Simulation summary

## In(101) on AlF3(10−10) (rhombohedral trifluoride structure)
r2SCAN+rVV10 results
remark: this method failed a lab check: a work of adhesion's change between two substrates
work of separation (WoS): 0.15 J/m²
work of adhesion (lesser of the work of separation and twice the metal surface energy): 0.15 J/m²
equilibrium contact angle: 135 degrees

## AgInS<sub>2</sub> (110)/BeTe (110)
r2SCAN+rVV10 results
work of separation (WoS): 1.26 J/m²
minimum atom–atom separation across the interface: 2.04 angstrom
interface dipole Δ: 0.10 eV

## Cmcm LaRh(010) on I4/m Ti5Te4(110)
r2SCAN+rVV10 results
work of interfacial separation: 1.05 J/m²
closest atomic contact across the interface: 2.59 angstrom
work function difference (LaRh minus Ti<sub>5</sub>Te<sub>4</sub>): -0.99 eV

## Pnma NiSi(011) on P-3m1 ZrSe2(0001)
r2SCAN+rVV10 results
remark: this method failed a lab check: work of separation
work of interfacial separation: 0.72 J/m²